First-principles data

The (100) face of lead(IV) oxide (Pnma, no. 62) (film 16.3 angstroms in thickness) was studied in r2SCAN meta-GGA, where its surface energy equals 0.64 J/m². The (010) face of In2MnZr2S6 (C2/m, no. 12) (film 10.9 angstroms in thickness) was studied in AM05 (remark: not the ground state; doubtful: it includes the strain energy of another functional's geometry), where its surface energy equals 0.77 J/m². Within r2SCAN meta-GGA, the (100) face of AgCu (P4/nmm, no. 129) (film 8.5 angstroms in thickness) is found to have a surface energy of 1.32 J/m². The (010) face of Fe5Ir (Cmmm, no. 65) (film 4.3 angstroms in thickness) was studied in HSE06 hybrid DFT (remark: doubtful: it includes the strain energy of another functional's geometry), where its surface energy equals 2.06 J/m². Within MACE-MPA-0 (machine-learned potential), the (100) face of MgMnGe (P4/nmm, no. 129) (film 3.8 angstroms in thickness) is found to have a surface energy of 1.12 J/m². Within mBEEF, the (110) face of GeSiC (I4_1md, no. 109) (film 3.6 angstroms in thickness) (remark: doubtful: it includes the strain energy of another functional's geometry) is found to have a surface energy of 1.39 J/m². The (11-20) face of VMoN2 (P-6m2, no. 187) (film 7.0 angstroms in thickness) was studied in HSE06 hybrid DFT (remark: doubtful: it includes the strain energy of another functional's geometry), where its surface energy equals 2.79 J/m². Within r2SCAN meta-GGA, the (110) surface of CdGeN2 (I-42d) (3.5 Å film) is found to have a surface energy of 1.45 J/m². The (11-20) face of NaZr2AsTe2 (R-3m, no. 166) (film 4.0 angstroms in thickness) was studied in rMS-RPBEl (remark: doubtful: it includes the strain energy of another functional's geometry), where its surface energy equals 0.49 J/m². Within WC, the (100) face of titanium(II) sulfide (I4_1md, no. 109) (film 11.2 angstroms in thickness) (remark: doubtful: it includes the strain energy of another functional's geometry) is found to have a surface energy of 2.14 J/m². Within AM05, the (110) face of TiNb2Mn3 (P4/mmm, no. 123) (film 4.2 angstroms in thickness) (remark: doubtful: it includes the strain energy of another functional's geometry) is found to have a surface energy of 2.82 J/m². Within HSE06 hybrid DFT, the (010) surface of TiBi2 (Fddd) (5.1 Å film) (remark: doubtful: it includes the strain energy of another functional's geometry) is found to have a surface energy of 0.77 J/m². The (010) surface of Sc3Ir2Co (Cmmm) (6.7 Å film) was studied in r2SCAN meta-GGA, where its surface energy equals 2.00 J/m². The (101) face of Zr2Nb2Pd (I4/mmm, no. 139) (film 13.1 angstroms in thickness) was studied in r2SCAN meta-GGA, where its surface energy equals 2.22 J/m². Within HSE06 hybrid DFT, the (10-10) face of Ca4Pt3Ag (R-3m, no. 166) (film 5.7 angstroms in thickness) (remark: doubtful: it includes the strain energy of another functional's geometry) is found to have a surface energy of 0.77 J/m². Within DFT-LDA, the (10-10) face of ReB2-type tungsten diboride (film 10.1 angstroms in thickness) (remark: doubtful: it includes the strain energy of another functional's geometry) is found to have a surface energy of 3.49 J/m². The (001) surface of CoNi4 (I4/m) (3.5 Å film) was studied in DFT (PBEsol), where its surface energy equals 2.68 J/m². The (110) surface of CoPt2 (I4/mmm) (9.6 Å film) was studied in HSE06 hybrid DFT (remark: doubtful: it includes the strain energy of another functional's geometry), where its surface energy equals 1.98 J/m². Within rigid-ion Morse (force field), the (010) face of titanium orthosilicate (Cmmm, no. 65) (film 6.3 angstroms in thickness) is found to have a surface energy of 1.53 J/m². Within BEEF-vdW, the (100) surface of Hf5N4 (I4/m) (3.5 Å film) (remark: doubtful: it includes the strain energy of another functional's geometry) is found to have a surface energy of 2.20 J/m². The (110) face of FeCo2Pt (P4mm, no. 99) (film 3.7 angstroms in thickness) was studied in r2SCAN meta-GGA (remark: doubtful: it includes the strain energy of another functional's geometry), where its surface energy equals 2.23 J/m². The (010) face of BaScCuSe3 (P2_1/m, no. 11) (film 8.0 angstroms in thickness) was studied in DFT (PBEsol), where its surface energy equals 0.59 J/m². The (110) face of orthorhombic iridium monosilicide (film 8.4 angstroms in thickness) was studied in PET-MAD-S 1.6 (machine-learned potential), where its surface energy equals 2.27 J/m². Within r2SCAN-L, the (001) face of Pt2Pd8Sn (C2/m, no. 12) (film 17.8 angstroms in thickness) (remark: doubtful: it includes the strain energy of another functional's geometry) is found to have a surface energy of 1.82 J/m². The (001) face of Pt3Sn4 (C2/m, no. 12) (film 16.2 angstroms in thickness) was studied in mBEEF (remark: doubtful: it includes the strain energy of another functional's geometry), where its surface energy equals 0.80 J/m². Within r2SCAN+D3(BJ)-ATM, the (100) face of monoclinic lutetium(III) oxide (C2/m, no. 12) (film 17.9 angstroms in thickness) is found to have a surface energy of 1.55 J/m². The (11-20) surface of VTi3C3N (R3m) (7.5 Å film) was studied in DFT-LDA (remark: doubtful: it includes the strain energy of another functional's geometry), where its surface energy equals 3.80 J/m². Within EAM (force field), the (100) face of NiAgCu2 (I4/mmm, no. 139) (film 7.5 angstroms in thickness) is found to have a surface energy of 1.34 J/m². Within MACE-MPA-0 (machine-learned potential), the (001) face of ZrNi4P2 (P4_2/mnm, no. 136) (film 3.5 angstroms in thickness) is found to have a surface energy of 1.84 J/m². Within PET-OMAD-S (machine-learned potential), the (100) face of silver antimony disulfide (Pnma, no. 62) (film 12.4 angstroms in thickness) is found to have a surface energy of 0.33 J/m². The (010) face of V3Al (Cmmm, no. 65) (film 6.4 angstroms in thickness) was studied in WC (remark: doubtful: it includes the strain energy of another functional's geometry), where its surface energy equals 2.15 J/m². Within DFT (PBEsol), the (100) face of LaCu2P2 (P4/nmm, no. 129) (film 8.4 angstroms in thickness) is found to have a surface energy of 0.95 J/m².